r2SCAN with semicore states run on amorphous 5:1:6 indium-gallium-zinc oxide, Zn atom (bonded to 4 O at 1.93 to 2.02 Å), undefected host, quenched structure no. 7 (remark: such values missed their lab check; a learned potential made the glass) finished: ⁶⁷Zn NQCC (C_Q) = 26.7 MHz
B3LYP-D4/C-PCM with no outer waters run on aqueous-phase [Cu(H2PO4)3(H2O)2]−, square pyramidal, doublet, ligand bound by 3 phosphoryl O, protonated at phosphoryl O ×6; ligand, in any protonation state: phosphate finished: highest harmonic frequency = 3816 cm-1
r2SCAN on PBEsol geometries run on W [Im-3m, no. 229], Sb randomly substituted for W, defect-to-lattice-site ratio 12.0:100 finished: density of states at the Fermi level = 0.43 states/(eV atom)
ωB97M-V/SMD//B3LYP-D4 run on fourth intermediate in the aqueous cleavage of the Si-N bond of Si(NH2)F2-N(SiH3)2 (a cluster model of silicon nitride) by H2PO4⁻, 3 further explicit waters, etchant at 1 mol/L, associative path; at this point: adduct finished: Wiberg bond order (WBO) of the silicon–nitrogen bond to the leaving group = 0.61, net atomic charge of the silicon centre from intrinsic atomic orbitals = 1.84 e, IAO partial charge of the leaving nitrogen atom = -1.32 e
harmonic transition-state theory on optB88-vdW//rev-vdW-DF2 run on the reaction O2* → 2 O* on Ru(0001) precovered with 3.1 Me-amd per nm², 1.59 nm² cell, Me-amd: N,N'-dimethylacetamidinate (remark: the same calculation in rev-vdW-DF2 missed its lab check on clean surfaces' barriers; any barrier to entering the layer is left out) finished: base-10 logarithm of the reaction probability per incident gas molecule at 300 °C, if not blocked by the layer = 0.0
r2SCAN+rVV10 run on HfO2 in the tetragonal P42/nmc structure with Tm replacing 6.25% of the cations, charge-balanced by vacancies on 1.56% of the O sites, 0 GPa, Hf30Tm2O63 quasirandom supercell, single configuration finished: Born effective charge Z* of Tm (average) = 3.95 e, Born effective charge Z* of Hf (average) = 5.25 e, Born effective charge Z* of O (average) = -2.63 e
r2SCAN+rVV10 run on octafluorocyclobutane adsorbed on bare TiN(111), ending in Ti, coverage 1.08 per nm², intact (remark: this method missed its lab check; the slab's magnetism is unchecked; the slab's magnetism is probably much exaggerated; at best metastable, as a reacted form is lower in r2SCAN+rVV10) finished: adsorption energy (negative if bound) = -0.32 eV
transition-state theory with Eckart tunneling on PBE0-D3(BJ)//ωB97X-D3(BJ) run on gas-phase reaction of MoOCl3 with CH3CH(CH3)OH giving MoO(CH3CH(CH3)O)Cl2 and HCl (remark: the same calculation in ωB97M-V missed its lab check on rates; overstated, as the saddle lies below the reactants) finished: base-10 logarithm of the limiting high-pressure rate constant k∞ in cm³ molecule⁻¹ s⁻¹ at 100 °C = -13.1, base-10 logarithm of the limiting high-pressure rate constant k∞ in cm³ molecule⁻¹ s⁻¹ at 200 °C = -13.7, base-10 logarithm of the limiting high-pressure rate constant k∞ in cm³ molecule⁻¹ s⁻¹ at 300 °C = -14.1, base-10 logarithm of the limiting high-pressure rate constant k∞ in cm³ molecule⁻¹ s⁻¹ at 400 °C = -14.3
r2SCAN run on Nb2N [P-31m, no. 162], vacancy-assisted Mg migration, substitutional on the Nb site, paired with V_Nb finished: Bader atomic charge of magnesium in the transition-state configuration = 1.63 e, magnetic moment of Mg at the transition state = 0 μB, relaxation volume ΔV_rel at the transition state = -1.2 Å^3, closest Mg-N contact in the saddle-point configuration = 2.18 angstrom
HISS run on 4H-SiC [P63mc], P on Si's site next to a vacancy of Si, on the hexagonal site of Si and the quasi-cubic site of Si, net spin 3 μB at charge 0 and 2 μB at charge -1, in a metastable form at charge 0 (remark: such barriers missed their lab check, and real ones can be far lower) finished: Marcus activation energy for hole capture by the defect in charge state -1 = 1.93 eV
r2SCAN+rVV10 run on hydroxylated monoclinic HfO2(-111), with 2.3 terminal OH, 2.3 bridging OH and 2.3 H2O per nm², reaction O-H* + BCl3 → O-BCl2* + HCl (first ligand exchange), 1.31 nm² cell (remark: this method missed its lab check on barriers; a lower path may exist; other bonds change too) finished: activation energy from the adsorbed state = 1.19 eV, transition-state energy relative to the separated reactants = -1.02 eV
HSE06 ΔSCF run on m-HfO2(001)/a-SiO2 heterostructure, Hf atom (bonded to 6 O at 1.99 to 2.24 Å; 2.1 Å from the defect's centre; 1.1 Å into the monoclinic HfO2 from the interface) at an O vacancy (charge +2; 0.6 Å into the amorphous SiO2 from the interface) in a stack (remark: atoms' shifts narrowly missed their lab check; one small model of the interface; the frozen core made Hf's shifts 21% too large in test molecules) finished: EB(Hf 4f, with defect) − EB(Hf 4f, same atom without defect) = 0.96 eV
HSE06 run on sapphire (Al2O3), Cl_O–F_O complex, most stable geometry for each charge state (remark: not checked against measurements) finished: lowest principal elastic dipole moment at charge 0 (positive sign: defect expands the lattice) = 19.4 eV, middle principal value of the elastic dipole tensor Pij at q = 0 (positive = expands the crystal) = 30.9 eV, highest principal component of the elastic dipole tensor, P_max (charge state 0, positive for expansion of the host) = 40.2 eV
optB86b-vdW on r2SCAN geometries run on Mo2C [Pbcn, no. 60], Ga_C center (remark: not checked against measurements) finished: dissolution energy of Ga with bulk Ga and diamond as reference states = 4.56 eV
RPBE//r2SCAN+rVV10 run on Ge(111) with one H on each top Ge atom, etch step I(g) → I (on its neighbour Ge), with the surface's Ge-Ge parted (the first reaction of I• near the Ge-Ge back bond of (*Ge)GeI3; once the site has reacted with 2 HI), 1.25 nm^2 surface supercell (remark: r2SCAN+rVV10 missed its lab check on barriers; a barrierless path may exist; another bond may react more easily; its electronic state is in doubt; semilocal DFT tends to lower or remove radicals' barriers) finished: activation energy from the adsorbed state = 0.15 eV, activation barrier in the reverse direction = 1.29 eV
DD-PBE0 on r2SCAN geometries run on added Mn atom in a-SiN:H (H content 20 at.%), net charge 0, mean of the cells (remark: not checked against measurements; the glass is a bond-switching model; a lower path may be missing; the guest binds to a flaw of the glass in some cells) finished: migration barrier over 10 Å from the lowest-energy site = 2.62 eV
ωB97X-D3(BJ) run on pre-reaction complex of the gas-phase ligand exchange SiH2ClCH3 + Al(CH3)3 → SiH2(CH3)2 + Al(CH3)2Cl, calculated as a singlet finished: entropy difference ΔS vs. free reactants (298 K, 1 bar) = -156.5 J/(mol K), net charge of the first reactant fragment from Hirshfeld population analysis = 0.22 e
HSE06 run on ZnSe, Gd_Zn center, μi = μi(pure element) for every species (remark: the guest's 4f shell is frozen; not checked against measurements) finished: E_form (EF at midgap) = -1.61 eV, lowest-formation-energy charge state at midgap = 1 e, formation energy (charge +1, Fermi level at VBM) = -2.82 eV
RPBE run on a single Ni adatom on Pt(111) (remark: the same calculation in r2SCAN+rVV10 missed its lab check on metal adatoms) finished: adatom adsorption energy, E_ads = E(slab+atom) − E(slab) − E(atom) = -3.392 eV
PBEsol on HSE06 geometries run on tetragonal SrTiO3 [I4/mcm], Os on Ti's site, charge +2, spin 1, about C1 symmetry, nucleus: Ti with 6 O at 1.88 to 2.01 Å, 3.94 Å from the atom with the most spin (remark: not checked against measurements; some of the distortion may be the host's own) finished: ⁴⁷Ti QCC = 9.72 MHz
r2SCAN on r2SCAN+rVV10 geometries run on bare In0.5Ga0.5As(110), Cl atom (bonded to Mo) of intact adsorbed MoO2Cl2, coverage 0.69 per nm² (remark: the alloy is an ordered stand-in) finished: ground-state q_Bader(Cl) = -0.47 e
r2SCAN+rVV10 run on HfO2:Eu (Pca2₁, 12.5% cation-site substitution, 3.12% of O sites vacant for charge balance), fully relaxed, one Hf28Eu4O62 SQS, uniform shift-across (SA) switching path through Pbcm, O passing through the cation planes (remark: 4f levels left out) finished: average volume per cation in the transition-state structure = 33.59 Å^3, computed band-gap energy (at the transition state) = 3.75 eV
HSE06 on r2SCAN geometries run on Ni interstitial in a-La2O3, net charge +2, mean of the cells (remark: not checked against measurements; a learned potential made the glass; an electronic state is unsure; may be too low, as a lower state was found) finished: migration barrier over 10 Å from the lowest-energy site = 2.87 eV
HSE06-D3(BJ)//r2SCAN+rVV10 with a ωB97M-V cluster correction run on OH-functionalized amorphous SiO2 at 4.1 OH/nm², etch step (*O)2SiF2 + SF4(g) → (*O)SiF3 + *OSF3 (SF4 breaking the Si-O back bond; once the site has reacted with 1 HF), central Si with r(Si–F) = 1.57, 1.58 Å and r(Si–O) = 1.59, 1.61 Å before reaction, scissile bond 1.61 Å, A_cell = 1.45 nm² (remark: r2SCAN+rVV10 missed its lab check on barriers; a higher saddle may lie on the way; a lower path may exist; one patch of a glass that a learned potential made; one site of one small amorphous model; the surface is metastable, as it has a lower form) finished: activation energy from the adsorbed state = 0.75 eV, transition-state energy relative to the separated reactants = 0.18 eV, backward activation energy Ea,b = 0.46 eV
HSE06 run on MgO, H_i center, spin state with total moment 0 μB for defect charge +1 and 1 μB for defect charge 0 (remark: one charge is never the lowest (negative U); from an extrapolated curve; such values missed their lab check) finished: E(q = 0, Req of q = +1) − E(q = 0, Req of q = 0) = 2.54 eV
HSE06 run on interstitial H near the interface of pseudomorphic Si on Si0.75Ge0.25(001), 2.7 Å into the Si0.75Ge0.25 from interface 1, 2 Si neighbours at charge +1, 1 Si at charge -1 (remark: one site in one model) finished: net magnetic moment (spin only) in charge state -1 = 0.00 μB, nearest-neighbor distance of the H atom, to Si, charge state -1 = 1.683 angstrom, intrinsic atomic orbital (IAO) partial charge of H in charge state -1 = -0.24 e
PBEsol run on Ta [Im-3m], Fe on Ta's site at the 1/2⟨111⟩ edge dislocation, Burgers vector 1/2⟨111⟩, line along ⟨112⟩, glide plane (110), one defect per 8.0 Å of line finished: Fe nearest-neighbour distance at the dislocation core = 2.40 angstrom, Löwdin charge on Fe at the dislocation core = 0.36 e, separation between the most favourable binding site and the centre of the dislocation core = 1.3 angstrom, excess Voronoi cell volume at its preferred segregation site in the solute-free core = -3.2 %
RPBE ΔSCF on r2SCAN+rVV10 geometries run on bare Cu(111), C atom (bonded to 2 H and 2 C; one of 2 alike) of intact adsorbed tricarbonyl(1,3-cyclohexadiene)ruthenium, coverage 1.14 per nm² (remark: not checked against measurements; partly dissociated, with a bond stretched by over 18%; at best metastable, as a reacted form is lower; a charge-transfer final state, so the main line may lie higher) finished: core-level C 1s binding-energy shift (relative to C bonded to 2 H and 2 C in gaseous Ru(chd)(CO)3, after adding the adsorbate-free surface's work function) = -1.05 eV
r2SCAN+rVV10 run on Y2Si2O7 (amorphous), reaction Si-O + NH3 → Si-NH2 + H-O of one molecule with one Si-O bond, single site picked for low TS energy, d(Si–O) = 1.61 Å, attacked Si coordination 4 O, leaving O coordination 1 Si + 2 Y, angles to the bond at that O = 88°, 141° (remark: a learned potential made the glass; other bonds change too; the attacked bond doesn't fully break) finished: ZPVE contribution to the reaction energy ΔEr (w.r.t. the gas-phase reactant and guest-free glass) = 0.10 eV
r2SCAN run on scandium and tungsten co-doped tetragonal-phase HfO2 (P42/nmc), at 12.5% and 6.25% of cation sites, respectively, 0 GPa, Hf26Sc4W2O64 quasirandom supercell, single configuration (remark: the same calculation in r2SCAN+rVV10 missed its lab check; the tetragonal cell is distorted, and is tetragonal only on average) finished: mean static dielectric constant at fixed strain = 36.6, smallest principal static relative permittivity, strain-clamped = 22.7, intermediate principal static dielectric constant at constant strain = 40.2, largest principal static dielectric constant at fixed strain = 46.8
PBE0-D3(BJ)//ωB97X-D3(BJ) run on vapor-phase protolysis CuI + (CH3)3CNH2 -> Cu((CH3)3CNH) + HI (remark: the same calculation in ωB97M-V missed its lab check on transition metals' reaction enthalpies) finished: ΔrH(298 K) = 181.3 kJ mol⁻¹
DD-PBE0 on HSE06 geometries run on hexagonal La2O3 [P-3m1], Sc on La's site, charge -1, spin 1/2, about Cs symmetry, nucleus: Sc with 4 O at 2.00 to 2.02 Å, part of the defect, 3.52 Å from the atom with the most spin (remark: the cell is far too small for this state) finished: Voronoi spin population of the atom = 0.011 electrons